crystal & functional & remark & E_ads(step foot) relative to the gas-phase atom (negative = exothermic) [eV] \\
\hline
single Sb adatom at an A step (with a square microfacet) of Cu(111) & r2SCAN+rVV10 & not checked against measurements & -4.309 \\
isolated Fe adatom at a close-packed step edge of Ta(110) & RPBE & the same calculation in r2SCAN+rVV10 missed its lab check on metal adatoms & -4.419 \\
single Pt adatom at an A step (with a square microfacet) of Ir(111) & r2SCAN+rVV10 & this method missed its lab check on metal adatoms & -6.479 \\
single Mn atom adsorbed at the B step edge (triangular microfacet) of Zn(0001) & r2SCAN+rVV10 & this method missed its lab check on metal adatoms; the adatom is metastable, as it's lower once it enters or rearranges the surface & -2.678 \\
a single Fe adatom at an A step (with a square microfacet) of Rh(111) & r2SCAN+rVV10 & this method missed its lab check on metal adatoms; the slab's magnetism may be an artefact & -5.277 \\
single Bi adatom at an A step (with a square microfacet) of Al(111) & r2SCAN+rVV10 & this method missed its lab check on metal adatoms & -3.222 \\
single Pt adatom at an A step (with a square microfacet) of Pd(111) & DFT-PBEsol & the same calculation in r2SCAN+rVV10 missed its lab check on metal adatoms; the adatom is metastable, as it's lower once it enters or rearranges the surface & -5.715 \\
single Ti atom adsorbed at the B step edge (triangular microfacet) of Hf(0001) & r2SCAN+rVV10 & this method missed its lab check on metal adatoms; functionals disagree on its spin; the slab's magnetism may be an artefact & -4.648 \\
isolated Mg adatom at a close-packed step edge of W(110) & RPBE & the same calculation in r2SCAN+rVV10 missed its lab check on metal adatoms & -2.272 \\